| Crystal | Case | Functional | Remark | Energy relative to the polar o-phase (Pca2_1) [meV per formula unit] |
|---|---|---|---|---|
| Cr-substituted Pbca Hf0.5Zr0.5O2 (antipolar orthorhombic), Cr/(all cations) = 12.5%, compensating O vacancy site fraction = 3.12% | zero pressure, one Hf14Zr14Cr4O62 SQS | r2SCAN+rVV10 | not checked against measurements | -8.4 |
| orthorhombic antipolar ZrO2 (space group No. 61, Pbca) containing lanthanum on 12.5% and tungsten on 6.25% of its cation sites | zero pressure, one Zr26La4W2O64 SQS | r2SCAN | not checked against measurements | 5.9 |
| antipolar orthorhombic (Pbca) Hf0.5Zr0.5O2 with Sr on 3.12% of the cation sites and W on 3.12% of the cation sites | stress-free, one quasi-random Hf15Zr15SrWO64 cell | r2SCAN | not checked against measurements | -13.2 |
| K-substituted Pbca HfO2 (antipolar orthorhombic), K/(all cations) = 6.25%, compensating O vacancy site fraction = 4.69% | zero pressure, one Hf30K2O61 SQS | PBEsol | not checked against measurements; the polar phase is strongly distorted | -28.2 |
| antipolar Pbca Hf0.5Zr0.5O2 co-doped with 3.12% Sc on the cation sublattice and 1.56% H on the anion sublattice | zero pressure, one Zr16Hf15ScO63H SQS | r2SCAN+rVV10 | not checked against measurements | -13.2 |
| Pbcn-phase HfO2 with Mg and Ta substituting 3.12% and 6.25% of the cations, respectively | zero pressure, one Hf29Ta2MgO64 SQS | HSE06 on r2SCAN+rVV10 geometries | not checked against measurements | -16.2 |
| Pbcn-phase HfO2 with Ba and W substituting 3.12% and 3.12% of the cations, respectively | zero pressure, one Hf30BaWO64 SQS | HSE06 on r2SCAN+rVV10 geometries | not checked against measurements | -32.7 |
| P42/nmc-phase ZrO2 whose cation sites are 6.25% Pr and whose O sites are 1.56% vacant, the vacancies compensating the dopant | zero pressure, one Zr30Pr2O63 SQS | HSE06 on r2SCAN+rVV10 geometries | the same calculation in r2SCAN+rVV10 missed its lab check | 4.1 |
| antipolar orthorhombic (Pbca) Hf0.5Zr0.5O2 with Mg on 3.12% of the cation sites and W on 3.12% of the cation sites | stress-free, one quasi-random Hf15Zr15MgWO64 cell | r2SCAN+rVV10 | not checked against measurements | -16.1 |
| monoclinic (P21/c) Hf0.5Zr0.5O2 with Al on 3.12% of cation sites and H on 1.56% of anion sites | zero pressure, one Zr16Hf15AlO63H SQS | r2SCAN+rVV10 | not checked against measurements | -33.5 |
| Pr-substituted Pbca HfO2 (antipolar orthorhombic), Pr/(all cations) = 12.5%, compensating O vacancy site fraction = 3.12% | zero pressure, one Hf28Pr4O62 SQS | HSE06 on r2SCAN+rVV10 geometries | not checked against measurements; the polar phase is strongly distorted | 1.0 |
| P42/nmc ZrO2 containing 6.25 cation% Al, 3.12 cation% Si and compensating vacancies on 1.56% of O sites | zero pressure, one Zr29Al2SiO63 SQS | PBEsol | the same calculation in r2SCAN+rVV10 missed its lab check; the polar phase is strongly distorted | -27.5 |
| ZrO2:La,Cl (Pbcn, La cation fraction 6.25%, Cl anion fraction 3.12%) | zero pressure, one Zr30La2O62Cl2 SQS | HSE06 on r2SCAN+rVV10 geometries | not checked against measurements | 9.6 |
| Na-substituted Pbca Hf0.5Zr0.5O2 (antipolar orthorhombic), Na/(all cations) = 6.25%, compensating O vacancy site fraction = 4.69% | zero pressure, one Hf15Zr15Na2O61 SQS | PBEsol | not checked against measurements | -22.8 |
| t-phase ZrO2 (P42/nmc) anion-doped with S on 3.12% of the anion sublattice | unstrained Zr32O62S2 supercell | r2SCAN | the same calculation in r2SCAN+rVV10 missed its lab check; the tetragonal cell is distorted, and is tetragonal only on average | 34.1 |
| tetragonal (P42/nmc) HfO2 supercell with 6.25 Sr atoms per 100 cation sites and 3.12 compensating vacancies per 100 O sites, with the dopants filling consecutive cation planes stacked along [001] of the polar phase | unstrained Hf30Sr2O62 supercell | r2SCAN | the same calculation in r2SCAN+rVV10 missed its lab check; the tetragonal cell is distorted, and is tetragonal only on average | 11.7 |
| La-substituted Pbca HfO2 (6.25% of cation sites) carrying both compensating (1.56%) and uncompensated (1.56%) vacancies on the O sublattice | zero pressure, one Hf30La2O62 SQS | PBEsol | not checked against measurements | -10.7 |
| P21/c monoclinic phase of Hf0.5Zr0.5O2 with Mg dopants on 3.12% of cation sites and Ta co-dopants on 6.25% | zero pressure, one Zr15Hf14Ta2MgO64 SQS | PBEsol | not checked against measurements | -55.3 |
| monoclinic (P21/c) ZrO2 with Mg on 6.25% of the cation sites and W on 6.25% of the cation sites | stress-free, one quasi-random Zr28Mg2W2O64 cell | r2SCAN | not checked against measurements | -43.5 |
| antipolar orthorhombic Hf0.5Zr0.5O2 (space group Pbca) in which lanthanum and gadolinium substitute for 3.12% and 3.12% of the cations, respectively, and 1.56% of the oxygen sites are left empty to compensate | zero pressure, one Hf15Zr15LaGdO63 SQS | r2SCAN | not checked against measurements | -11.4 |
| Ba-substituted Pbca Hf0.75Zr0.25O2 (antipolar orthorhombic), Ba/(all cations) = 3.12%, compensating O vacancy site fraction = 1.56% | zero pressure, one Hf23Zr8BaO63 SQS | PBEsol | not checked against measurements | -16.9 |
| non-polar orthorhombic (Pbcn) HfO2 with N on 1.56% of the anion sites and H on 1.56% of the anion sites | stress-free, Hf32O62NH cell | PBEsol | not checked against measurements | 76.4 |
| antipolar orthorhombic (Pbca) ZrO2 with Tm on 18.8% of the cation sites and compensating vacancies on 4.69% of the O sites | stress-free, one quasi-random Zr26Tm6O61 cell | LDA | not checked against measurements; the polar phase is strongly distorted; a more distorted form of the stress-free antipolar phase is lower | 2.3 |
| m-HfO2 in P21/c with S replacing anions on 3.12% of anion sites | unstrained Hf32O62S2 supercell | PBEsol | not checked against measurements | -63.9 |